Calculated properties

compound & space group & case & method & remark & result \\
\hline
(110) Y3PdCu2 surface & P4/mmm & thickness t = 4.9 Å & mBEEF & doubtful: it includes the strain energy of another functional's geometry & surface energy 1.00 J/m² \\
(11-20) Pb2CdSTe2 surface & P-3m1 & thickness t = 13.0 Å & PBEsol & doubtful: the cells may differ in a second way, such as a distortion that only some of them made, so their differences needn't come from the stated change & surface energy 0.33 J/m² \\
BaCu2O3 & Cmmm & neutral Cu interstitial, 36-atom cell & r2SCAN & - & largest shift of a host atom 0.489 Å \\
SrV3O7 & Pmmn & - & r²SCANh & - & calculated widest gap near the Fermi level 2.790 eV; calculated gap between filled and empty levels 2.790 eV; largest spin moment on one atom 1.028 μB \\
MnAg7AuCu2 & Cm & - & LDA & doubtful: it includes the strain energy of another functional's geometry & energy of mixing from MnAu8Cu2 and MnAg8Cu2 in the C2/m structure -12.66 meV/atom \\
Ti2PBi & P63/mmc & neutral H interstitial, 32-atom cell, from the pure elements & PBEsol & - & formation energy 0.48 eV \\
CoPt2Pd2 & I4/mmm & - & PBEsol & without LO-TO splitting & highest zone-center phonon frequency 255 cm⁻¹ \\
Zr4Co7Ge6 & Im-3m & Ge-site Ni (Ni_Ge), on 1 of 12 sublattice sites & HSE06 & - & substitution energy 1.20 eV \\